DFT results

| Formula | Symmetry | Case | Method | Remark | Surface energy [J/m2] |
|---|---|---|---|---|---|
| FePt3 (100) | No. 139 | 7.7 Å thick film | MEAM (force field) | - | 2.60 |
| AgCaLaSe3 (001) | No. 11 | 17.9 Å thick film | DFT-LDA | doubtful: it includes the strain energy of another functional's geometry | 0.50 |
| Pd3Pt5 (110) | No. 123 | 9.8 Å thick film | BEEF-vdW | doubtful: it includes the strain energy of another functional's geometry | 1.70 |
| SrLaAsS | R3m | (11-20) surface, 6.5 Å film | DFT (r2SCAN) | - | 1.08 |
| C3Mo2Zr2 (11-20) | No. 160 | 6.3 Å thick film | PET-OMAD-S (machine-learned potential) | - | 2.69 |
| Cl5Cs2MoO (100) | No. 107 | 10.7 Å thick film | DFT (PBEsol) | - | 0.10 |
| NPtV3 (100) | No. 12 | 8.8 Å thick film | r²SCAN+SOC | doubtful: it includes the strain energy of another functional's geometry | 2.68 |
| AuIn4Pd (101) | No. 123 | 14.9 Å thick film | DFT-LDA | doubtful: it includes the strain energy of another functional's geometry | 0.87 |
| S2TeZn3 (10-10) | No. 186 | 10.3 Å thick film | hybrid DFT (HSE06) | - | 0.53 |
| Y3ZnGa2 | P4/mmm | (110) surface, 5.0 Å film | SevenNet-l3i5 (machine-learned potential) | - | 0.81 |
| W2NiP3 | C2/m | (100) surface, 12.1 Å film | r²SCAN+SOC | - | 1.96 |
| FH2K2Rb (110) | No. 139 | 8.4 Å thick film | DFT (PBEsol) | - | 0.15 |
| CaRhPtGa2 | P4/nmm | (100) surface, 6.4 Å film | r²SCAN+rVV10 | doubtful: it includes the strain energy of another functional's geometry | 1.49 |
| GeMg4Rh5 (110) | No. 123 | 6.5 Å thick film | DFT (r2SCAN) | - | 1.65 |
| ScZn5Zr2 (100) | No. 139 | 4.4 Å thick film | DFT (PBEsol) | - | 1.60 |
| Br2GeI2Rb2 (100) | No. 139 | 13.6 Å thick film | DFT (r2SCAN) | - | 0.17 |
| Ru3Sc2Si3Ti (010) | No. 38 | 17.4 Å thick film | HSE12 | doubtful: it includes the strain energy of another functional's geometry | 2.47 |
| Pt2Sn3 (11-20) | No. 167 | 10.2 Å thick film | DFT (r2SCAN) | - | 0.99 |
| Pt2Ni5 | I4/mmm | (001) surface, 12.0 Å film | DFT (r2SCAN) | doubtful: it includes the strain energy of another functional's geometry | 1.67 |
| BaAgSbSe3 | P21/m | (010) surface, 12.7 Å film | HISS+SOC | doubtful: it includes the strain energy of another functional's geometry | 0.38 |
| Au2CuSn3 | Cmcm | (110) surface, 8.3 Å film | SG4 | doubtful: it includes the strain energy of another functional's geometry | 0.86 |
| CuCoS2 | R-3m | (11-20) surface, 5.0 Å film | hybrid DFT (HSE06) | doubtful: it includes the strain energy of another functional's geometry | 0.95 |
| Sb2SrZn (100) | No. 139 | 10.9 Å thick film | DFT (r2SCAN) | - | 0.65 |
| AuZn5 (100) | No. 11 | 7.7 Å thick film | DFT (PBEsol) | - | 1.17 |